First-principles data

Formula; Case; Method; Remark; Result
CHCNH2 on Co(0001); -; rev-vdW-DF2; -; "d_min(C–Co), adsorbate C to surface Co 2.00 Å; d(C–H) in the adsorbate 1.10 Å; length of the C–C bond in the adsorbed state 1.42 Å; d(C–N) in the adsorbate 1.37 Å; longest intra-adsorbate N-H bond length 1.02 Å"
CF2/CoSi2(111), clean surface, Si-Co-Si trilayer termination; coverage 0.91 per nm², intact; vdW-DF2; at best metastable, as a reacted form is lower in r2SCAN+rVV10; d_min(C_ads-Co_surf) 2.04 Å